{"compound": "Sc₃MoN₄", "space_group": "P2/c", "system": "interstitial Fe", "method": "DFT (r2SCAN)", "relaxation volume Ω_rel of an interstitial iron atom [Å3]": 17.4, "ΔM_tot of the cell on adding one Fe atom [μ_B]": 0.01}
{"compound": "In4As3P", "space_group": "Pmm2", "system": "interstitial Fe", "method": "r2SCAN+rVV10", "relaxation volume Ω_rel of an interstitial iron atom [Å3]": 19.7, "ΔM_tot of the cell on adding one Fe atom [μ_B]": 2.97}
{"compound": "ZnRuO₄", "space_group": "P2/c", "system": "interstitial Fe", "method": "DFT (r2SCAN)", "relaxation volume Ω_rel of an interstitial iron atom [Å3]": 12.8, "ΔM_tot of the cell on adding one Fe atom [μ_B]": 2.02}
{"compound": "Ni5B2", "space_group": "C2/c", "system": "interstitial Fe", "method": "DFT (r2SCAN)", "relaxation volume Ω_rel of an interstitial iron atom [Å3]": 14.6, "ΔM_tot of the cell on adding one Fe atom [μ_B]": 4.77}
{"compound": "Cd₃Se₂S", "space_group": "Cc", "system": "interstitial Fe", "method": "r2SCAN+rVV10", "relaxation volume Ω_rel of an interstitial iron atom [Å3]": 22.6, "ΔM_tot of the cell on adding one Fe atom [μ_B]": 3.1}
{"compound": "HgZn2O3", "space_group": "Fdd2", "system": "interstitial Fe", "method": "DFT (r2SCAN)", "relaxation volume Ω_rel of an interstitial iron atom [Å3]": 20.5, "ΔM_tot of the cell on adding one Fe atom [μ_B]": 4.19}
{"compound": "Fe₇Co", "space_group": "Im3̄m", "system": "native Fe interstitial", "method": "DFT (r2SCAN)", "relaxation volume Ω_rel of an interstitial iron atom [Å3]": 21.7, "ΔM_tot of the cell on adding one Fe atom [μ_B]": 3.2}
{"compound": "Cr₅N₆", "space_group": "P6₃/mcm", "system": "interstitial Fe", "method": "DFT (r2SCAN)", "relaxation volume Ω_rel of an interstitial iron atom [Å3]": 11.5, "ΔM_tot of the cell on adding one Fe atom [μ_B]": 2}
{"compound": "rutile TiO₂", "space_group": "P4₂/mnm", "system": "interstitial Fe", "method": "DFT (r2SCAN)", "relaxation volume Ω_rel of an interstitial iron atom [Å3]": 10.6, "ΔM_tot of the cell on adding one Fe atom [μ_B]": 2.65}
{"compound": "Bi₂Mg₄O₉", "space_group": "P3̄c1", "system": "interstitial Fe", "method": "DFT (r2SCAN)", "relaxation volume Ω_rel of an interstitial iron atom [Å3]": 17.4, "ΔM_tot of the cell on adding one Fe atom [μ_B]": 2.06}